formula  space group  case  method  remark  result
monoclinic ordered In0.125Al0.875N  Cm  substitutional Bi impurity at the In site, an ordered alloy  r2SCAN with HSE06 band edges  -  q_max (stable charge states) 2 e; minimum stable charge state 0.00 e
Sn substitutional at the W site of freestanding single-layer 2H-WS2  -  -  HSE06  -  upper end of the range of stable charges 1 e; lowest stable charge state -2 e
2H-MoTe2  P63/mmc  B on Te's site  DD-RSH-CAM  -  q_max (stable charge states) 0.00 e; minimum stable charge state -1 e
2H-MoSe2  P63/mmc  substitutional Cr impurity at the Mo site  r2SCAN+rVV10 with HSE06 band edges  a lower state may be missing; this method missed its lab check  q_max (stable charge states) 0.00 e